Computed values

- cubic Cs<sub>2</sub>TlRuF<sub>6</sub>(110) surface (space group Fm-3m, no. 225), film 13.0 angstroms in thickness: DFT-r2SCAN ionization energy 3.93 eV
- CoI3 (space group R-3), sheet, 1 layer: DFT-r2SCAN ionization energy 5.73 eV
- monoclinic AlNbO<sub>4</sub>(110) surface, film 7.2 angstroms in thickness: DFT-r2SCAN ionization energy 7.44 eV
- trigonal InSbSSe<sub>2</sub> (space group P3m1, no. 156), 2D slab, 2-layer slab: DFT (LDA) (remark: doubtful) ionization energy 4.85 eV
- trigonal Lu<sub>2</sub>CAt<sub>2</sub> (space group P-3m1, no. 164), 2D slab, 3-layer slab: OFR2 ionization energy 4.23 eV
- orthorhombic InAl<sub>2</sub>AsSb<sub>2</sub>(010) surface (space group Imm2, no. 44), film 12.9 angstroms in thickness: DFT-PBEsol ionization energy 4.90 eV
- tetragonal RbNa<sub>2</sub>SbO<sub>4</sub>(100) surface (space group I-42m, no. 121), film 14.9 angstroms in thickness: MS-PBEl ionization energy 6.17 eV
- rhombohedral SiC (space group R3m, no. 160), 2D slab, 1L nanosheet: HISS ionization energy 5.73 eV; vs experiment: SiC (cubic, F-43m): ionisation energy 7 eV (photoemission threshold)
- HgIn2PbCl4 (space group C2/m), (010) surface, 10.8 Å film: sX-LDA ionization energy 5.45 eV
- orthorhombic In<sub>2</sub>STe<sub>2</sub>(100) surface (space group Imm2, no. 44), film 8.7 angstroms in thickness: HSE12 ionization energy 6.27 eV
- tetragonal HgZnTe<sub>2</sub>(110) surface (space group I-42d, no. 122), film 13.4 angstroms in thickness: DFT-PBEsol ionization energy 5.00 eV
- orthorhombic CoPSe(001) surface (space group Pbca, no. 61), film 16.6 angstroms in thickness: DFT-HSE06 ionization energy 5.38 eV
- NaLiZnSe2 (space group C2/m), (010) surface, 6.1 Å film: DFT-HSE06 ionization energy 5.18 eV
- Hf<sub>3</sub>ZrTiSe<sub>10</sub>, 2D slab: DFT-r2SCAN ionization energy 5.83 eV
- hexagonal Gd<sub>2</sub>O<sub>2</sub>S(10-11) surface (space group P-3m1, no. 164), film 8.9 angstroms in thickness: DFT-HSE06 ionization energy 2.32 eV
- orthorhombic CuInTe<sub>2</sub>(100) surface (space group Pmn2<sub>1</sub>, no. 31), film 4.4 angstroms in thickness: DFT-r2SCAN ionization energy 4.84 eV
- RhTeCl (space group C2/m), sheet, 1 layer: DFT (LDA) ionization energy 5.63 eV
- MgCdS<sub>2</sub>, (010)-oriented film, about 13 Å thick, with zinc in place of the outermost magnesium: DFT-HSE06 ionization energy 5.82 eV
- rhombohedral TiSn<sub>2</sub>S<sub>6</sub> (space group R-3, no. 148), 2D slab, 2-layer slab: r2SCAN+rVV10 (remark: doubtful: the cells may differ in a second way, such as a distortion that only some of them made, so their differences needn't come from the stated change) ionization energy 7.10 eV
- monoclinic OsBiSe(010) surface (space group P2<sub>1</sub>/c, no. 14), film 6.4 angstroms in thickness: TPSS ionization energy 4.45 eV
- RaGa2Br6 (space group R3), sheet, 2 layers: HSE06+D3(BJ) (remark: doubtful) ionization energy 7.36 eV
- orthorhombic SnO<sub>2</sub>(001) surface (space group Pnma, no. 62), film 5.6 angstroms in thickness: PBEsol+D3 ionization energy 7.85 eV; vs experiment: SnO2 (P42/mnm): ionisation energy 8.6 eV
- orthorhombic AgGaS<sub>2</sub>(010) surface, film 11.9 angstroms in thickness: GAM ionization energy 6.05 eV
- monoclinic Zn<sub>5</sub>SeTe<sub>4</sub>(010) surface (space group Cm, no. 8), film 4.2 angstroms in thickness: DFT-HSE06 ionization energy 5.99 eV